DFT results

Compound & Space group & Case & lab value & Method & Remark & Result \\
\hline
In₄B₃P₇ & Cm & keeping the Ga₄B₃P₇ lattice & - & DFT-PBE & - & mean nearest-neighbor separation 2.092 angstrom; average In-site bond length (4 nearest neighbors) 2.430 angstrom \\
TeSe₅ & C2 & - & - & PET-OMAD-S+D3(BJ) (machine-learned potential) & doubtful: it relaxed to a cell whose proportions differ from the given one's by over 8%; without LO-TO splitting & highest Γ-point phonon frequency 209 cm^-1 \\
Ag₂TaTi & P2/m & - & - & DFT-PBEsol & - & N(E) within ~0.2 eV of E_F 0.834 states/eV per atom; ⟨v_F⟩ 3.844 10⁵ m/s \\
ZrHfBa₂Te₆ & P-3m1 & at a pressure of 2 GPa & - & DFT-PBE & - & N(E) within ~0.2 eV of E_F 0.381 states/eV per atom \\
InTi & P4/mmm & - & - & rSCAN & - & theoretical band-gap energy 0.00 eV \\
SiGeS₄ & P2₁ & - & - & DFT-PBE & - & mass density 2.504 g/cm^3; mean nearest-neighbor separation 2.163 angstrom; lattice constant a 5.796 angstrom; unit-cell parameter b 10.07 angstrom; c lattice constant 5.947 angstrom; conventional-cell β 119.0 deg \\
HgZnSSe & Pmm2 & - & - & DFT-PBEsol & - & cell volume per atom 23.7 Å^3/atom \\
Mo₃CB₂ & Amm2 & keeping the Ta₃CB₂ lattice & - & DFT-r2SCAN & - & mean nearest-neighbor separation 1.969 angstrom; mean first-shell distance ⟨R⟩ for the Mo site 2.379 angstrom \\
2H-SiGe & - & at a pressure of 2 GPa & Si0.5Ge0.5 (alloy, amorphous): optical gap 1.43 eV (film, hydrogenated a-Si,Ge:H, about 50 at.% Ge, magnetron sputtered, Tauc plot) & MS2 & - & theoretical band-gap energy 0.78 eV \\
InBN₂ & R3m & at a pressure of 4 GPa & - & DFT-r2SCAN & - & cell volume per atom 10.4 Å^3/atom \\
Zr2W & Cmmm & - & - & DFT-PBEsol & - & heat of formation 0.15 eV atom⁻¹ \\
CoCO₃ & R-3c & - & - & DFT-PBE & not the ground state & highest spin moment of any atom 2.606 μB \\
TiZrSr₂O₆ & P4/mmm & - & - & r2SCAN+rVV10 & - & cell volume per atom 13.1 Å^3/atom \\
LaMg₄NaAs₄ & P2/m & - & - & DFT-PBEsol & - & lowest zone-center optical phonon frequency (negative if imaginary) 80.09 cm^-1 \\
ZrHf₅N₆ & C2/m & - & - & DFT-r2SCAN & - & N(E) within ~0.4 eV of E_F 0.289 states/eV per atom \\
GeSiO₄ & P321 & (0001) biaxial strain, ε = +1% & - & DFT-r2SCAN & - & theoretical band-gap energy 4.53 eV \\